DFT results

1. gas-phase protolysis Pt(MeCp)(CH3)3 + N2H4 → Pt(NH2NH)(MeCp)(CH3)2 + CH4: r2SCAN-D4//ωB97X-D3(BJ) (remark: the same calculation in ωB97M-V missed its lab check on transition metals' reaction enthalpies) enthalpy change from reactants to products at 298 K -21.9 kJ/mol
2. the reaction SiH4* + F* → SiH3* + HF* on Si-terminated C49-TiSi2(021) (axes a < c < b): optB88-vdW//rev-vdW-DF2 (remark: not checked against measurements) ΔE$_{rxn}$ (species adsorbed separately) 0.44 eV
3. interstitial O at the asymmetric 53-degree grain boundary (12 -10 -2 3)/(-4 -6 10 13) in hcp Ru, site at rank 1 of 161 in descending stability according to a machine-learned interatomic potential, solute atoms per area 0.77 nm⁻²: DFT-r2SCAN (remark: not checked against measurements) segregation energy relative to the most stable bulk Ru site (negative = bound) -2.54 eV
4. the gas-phase dissociative ionization e⁻ + Al(O)Me → AlMe⁺ + O + 2 e⁻: B2GP-PLYP-D3(BJ)//ωB97X-D3(BJ) (remark: not checked against measurements) thermochemical threshold E$_{th}$(0 K) 12.95 eV
5. elementary step CH$_3$CH$_2$C(O)CCCHCHC* + * → CH$_3$CH$_2$C(C)O* + CCHCHC* on Mo(321): r2SCAN+rVV10//rev-vdW-DF2 (remark: not checked against measurements) ΔE$_{rxn}$ (species adsorbed separately) -0.55 eV
6. an isolated pair of neutral Ta and Pt atoms, lowest electronic state found, relative to the separate atoms: scalar-relativistic ωB97M-V (remark: not checked against measurements) two-body interaction energy at 1 Å separation 289.7 eV
7. an isolated pair of neutral Ga and Bi atoms, lowest electronic state found, head-on collision, by centre-of-mass energy: scalar-relativistic r2SCAN (remark: not checked against measurements) minimum interatomic separation R$_{min}$ in a collision at 300 eV 0.931 Å, minimum interatomic separation R$_{min}$ in a collision at 1000 eV 0.690 Å, minimum interatomic separation R$_{min}$ in a collision at 3000 eV 0.506 Å
8. P21/c ZrO$_2$ with 6.25% of the cations replaced by Y, charge-balanced by O vacancies at 1.56% site concentration, epitaxial constraint: polar phase (001), biaxial strain -2%, orientation of lowest energy for this phase, 1 SQS, Zr$_{30}$Y$_2$O$_{63}$: r2SCAN+rVV10 (remark: not checked against measurements) relative energy (polar Pca2_1 film = 0) -10.1 meV per formula unit
9. NH$_2$/NH-terminated β-Si$_3$N$_4$(0001) (6.0 NH$_2$ nm⁻², 6.0 NH nm⁻²), band of the N-H stretch of hydrogen-bonded NH bonded to two Si (one mode per cell) at the reacting site after the step N-HfCl3* + NH3 → N-HfCl2(NH2)* + HCl (earlier: HfCl4 binds at N-H and loses Cl as HCl), 1.5 nm² surface cell: DFT-PBEsol (remark: not checked against measurements; the product may have lower forms; rough, from few k-points) absolute IR intensity A per cell (E ∥ surface, both directions summed) 1700 km/mol
10. gaseous NbH4⁻, triplet, anion of: niobium tetrahydride: ωB97M-V//ωB97X-D3(BJ) (remark: the singlet is spin-contaminated, so the true gap is probably about twice this) E$_{el}$(S = 0) − E$_{el}$(S = 1) 0.34 eV
11. Si (elemental silicon), Ag$_{Si}$, charge -2, spin 1/2, about C1 symmetry, nucleus: Si with 4 Si at 2.34 to 2.37 Å, 5.92 Å from the atom with the most spin: r2SCAN on HSE06 geometries N↑ − N↓ in the atom's Voronoi cell 0.023 electrons
12. splitting of adsorbed SiH$_4$ into adsorbed SiH$_3$ and one hydrogen adatom on the silicon-terminated (210) face of TiSi (axis lengths b < c < a): r2SCAN+rVV10//rev-vdW-DF2 (remark: the same calculation in rev-vdW-DF2 missed its lab check) activation energy (E$_a$) relative to the adsorbed reactant state 0.32 eV, transition-state level on the energy profile, with the gas-phase reactant as zero -0.87 eV
13. hydrolytic cleavage of the germanium–oxygen bond of the GeO$_2$ model compound Ge(OH)$_3$-OGe(OH)$_3$ facilitated by aqueous NH$_3$, 1 M etchant, 3 more waters treated explicitly, associative channel: ωB97M-V/C-PCM//B3LYP-D4 (remark: this method missed its lab check; the change with temperature is unreliable) common logarithm of the transition-state theory (TST) rate per bond per second in 1 molar etchant at 80 °C 6.2
14. an isolated pair of neutral V and Ta atoms, lowest electronic state found, relative to the separate atoms: scalar-relativistic r2SCAN (remark: not checked against measurements) two-body interaction energy at 0.3 Å separation 9355.1 eV, two-body interaction energy at 0.35 Å separation 6228.5 eV, two-body interaction energy at 0.4 Å separation 4237.4 eV, two-body interaction energy at 0.45 Å separation 2945.0 eV, two-body interaction energy at 0.5 Å separation 2100.2 eV, two-body interaction energy at 0.6 Å separation 1136.8 eV
15. zinc-blende SiC (3C, F-43m) containing 4.5×10²⁰ Sb atoms/cm³ in place of 0.926% of the C atoms, neutral dopants arranged periodically, fixed undoped r2SCAN cell, without spin-orbit interaction: LAK on r2SCAN geometries (remark: the same calculation in HSE06 missed its lab check) calculated change in E$_g$ with doping (host-like valence edge to host-like conduction edge) -0.245 eV
16. RhAl (rhodium aluminide) (space group No. 221), F$_{i}$, at 1 bar F$_2$, assuming no compound formation: RPBE on rescaled r2SCAN geometries (remark: not checked against measurements) common logarithm of the equilibrium F-to-host atom ratio in solid solution at 100 °C -19.9, common logarithm of the equilibrium F-to-host atom ratio in solid solution at 400 °C -12.9, common logarithm of the equilibrium F-to-host atom ratio in solid solution at 800 °C -9.6
17. WN (tungsten mononitride) (space group No. 221): RPBE on rescaled r2SCAN geometries E$_{form}$ -0.2 eV per atom [observed: WN (δ, WC-type, P-6m2): formation enthalpy -24.5 kJ/mol (298 K)]
18. In on Se's site in free-standing monolayer InSe: r2SCAN+rVV10 (remark: not checked against measurements) formation energy in the 0 charge state from solid In and solid Se 3.18 eV, formation energy of the neutral defect under In-rich conditions 1.98 eV, formation energy of the neutral defect under Se-rich conditions 4.38 eV
19. Heusler ScNi$_2$In, r2SCAN-relaxed structure: DFT-PBEsol ρ₀ × λ, isotropic constant electron mean free path 9.17 ×10⁻¹⁶ Ω m²
20. gas-phase reaction TiMe4 + H2S → TiMe3(SH) + CH4: ωB97M-V//PBE0-D3(BJ) (remark: not checked against measurements) reaction enthalpy change, ΔH$_{rxn}$ (298 K) -130.2 kJ/mol, free energy change ΔG for the reaction at 298 K, 1 bar -136 kJ/mol, free energy change ΔG for the reaction at 500 K, 1 bar -139 kJ/mol, free energy change ΔG for the reaction at 700 K, 1 bar -142 kJ/mol
21. monoclinic zirconium oxide (space group No. 14), Cu$_{Zr}$, charge +1, spin 1, about C1 symmetry, nucleus: Zr with 7 O at 2.07 to 2.19 Å, 4.46 Å from the atom with the most spin: DFT-HSE06 (remark: a lower, rearranged state exists) N↑ − N↓ in the atom's Voronoi cell -0.020 electrons, s-projected spin magnetization within the atom's PAW sphere -0.003 electrons, integrated p spin density inside the atomic PAW sphere -0.001 electrons, d-projected spin magnetization within the atom's PAW sphere -0.015 electrons
22. breaking of the Ge-Si bond in a cluster model of SiGe, GeH(SiH$_3$)$_2$-SiH$_3$, on reaction with HF in the aqueous phase, adduct-free direct pathway, 1 M etchant, 3 added explicit waters: ωB97M-V/C-PCM//B3LYP-D4 (remark: this method missed its lab check; the change with temperature is unreliable; ωB97M-V's barriers for Ge and SiGe are far above those from measured etch rates) common logarithm of the transition-state theory (TST) rate per bond per second in 1 molar etchant at 80 °C -17.9
23. F-43m InAs host with zinc incorporated at 3.7% of the indium lattice positions (6.6×10²⁰ cm⁻³), periodically repeated neutral impurity, at the pure host's r2SCAN+rVV10 lattice constants, SOC not included: HSE06 on r2SCAN geometries (remark: this method missed its lab check) calculated E$_g$(charged) − E$_g$(neutral) for the undoped host with as many holes in jellium -0.012 eV, blue shift of the absorption edge of the undoped host at the same hole concentration in jellium 0.408 eV, hole optical effective mass (undoped host, same hole concentration, jellium background) 0.455 m₀, bare plasma energy of the undoped host with the same number of holes in jellium 1.41 eV
24. In-doped wurtzite Ga$_{0.75}$Sc$_{0.25}$N with In on 12.5% of cation sites, fully relaxed, single Ga$_{30}$Sc$_{12}$In$_6$N$_{48}$ SQS: r2SCAN+rVV10 average Bader charge per Ga atom 1.64 e, average Bader charge per In atom 1.55 e, average Bader charge per Sc atom 1.90 e, average Bader charge per N atom -1.70 e
25. Sn solute at the Σ7(321)[$\bar{1}$11] STGB of fcc Au, solute swapped for an Au atom 2.0 Å from the plane of the boundary, one per 0.95 nm² of boundary area: DFT-r2SCAN (remark: this method missed its lab check) E$_{seg}$ relative to a substitutional site in bulk Au (negative if bound) -0.31 eV
26. amorphous Ta$_2$O$_5$ with 4.7 OH per 100 Å² of surface, reaction O-H* + Hf(NMe2)4 → O-Hf(NMe2)3* + HNMe2 (Hf(NMe2)4 = tetrakis(dimethylamido)hafnium) at a full inhibitor layer of (dimethylamino)trimethylsilane (bound by SiMe3(NMe2) + H* → SiC3H9* + C2H7N; 3.9 per nm²), less one molecule per cell,, surface cell area 1.27 nm²: rev-vdW-DF2//r2SCAN+rVV10 (remark: not checked against measurements; one patch of a glass that a learned potential made; the slab has a lower form) energy of the adsorbed products relative to the separated reactants -0.61 eV, reaction energy between isolated reactants and isolated products -0.73 eV
27. hydroxylated bixbyite In2O3(111), with 3.4 bridging OH per nm², reaction OH* + EtSH → SEt* + H2O (surface group's replacement), 1.78 nm² cell: ωB97M-V//r2SCAN+rVV10 (remark: not checked against measurements) pre-reaction adsorption energy, negative when bound -0.84 eV, energy of the separated products relative to the separated reactants -0.67 eV, product-complex energy relative to the separated reactants (products adsorbed, not yet desorbed) -1.41 eV, desorption energy of the gaseous product 0.73 eV
28. gas-phase reaction MoO2Cl2(OH2) → MoO2Cl2 + H2O: a collision-limit estimate on ωB97M(2)//PBE0-D3(BJ) (remark: not checked against measurements) log10 of the upper-bound first-order rate constant (s⁻¹) in the high-pressure limit at 200 °C 12.8
29. InGaZnO$_4$ (amorphous, low density, 5.53 g/cm³), 11 O atoms (those within 4 Å of the defect) at an O vacancy (charge +2; the missing O was bonded to 1 In and 3 Zn; nearest metals Zn at 2.1 Å, In at 2.2 Å, Zn at 2.7 Å, Zn at 2.8 Å and Ga at 3.3 Å): DFT-r2SCAN (remark: not checked against measurements; a learned potential made the glass; without the cell's charged background, about 0.2 eV higher per unit of positive charge) initial-state ⟨E$_B$(defect) − E$_B$(no defect)⟩ for the O 1s level of the same atoms 0.36 eV
30. amorphous Ga-Zn oxide (Ga:Zn = 5:1), O atom (of a hydroxyl; neighbours Ga at 1.84 Å (which has 4 O), Ga at 1.89 Å (5 O); H at 1.044 Å; 1.04 Å from the defect) at interstitial H (charge +1; as a hydroxyl; nearest metals Ga at 2.3 Å, Ga at 2.4 Å, Zn at 2.4 Å, Ga at 2.7 Å and Ga at 2.8 Å): HSE06 ΔSCF on r2SCAN geometries (remark: a learned potential made the glass; without the cell's charged background, about 0.2 eV higher per unit of positive charge) oxygen 1s core-level binding energy minus its mean value in the film without defects 0.95 eV
31. the gas-phase dissociation SnCl3(NC4H8) → SnCl3 + NC4H8, ligand: pyrrolidino: B2GP-PLYP-D3(BJ)//ωB97X-D3(BJ) (remark: not checked against measurements) bond dissociation energy (BDE) at 0 K 2.55 eV
32. gaseous HfCl3(acac)⁺, doublet, cation of: (acetylacetonato)trichlorohafnium: ωB97X-D3(BJ) Hf–Cl distance (center to ligand) 2.305 Å, minimum center–ligand bond length r(Hf–O) 2.189 Å, longest center-to-ligand Hf–O distance 2.262 Å, smallest angle between two Hf–Cl bonds at the same Hf atom 103 °, max. bond angle Cl-Hf-Cl 116 °, smallest angle between Hf–Cl and Hf–O bonds at the same Hf atom 86 °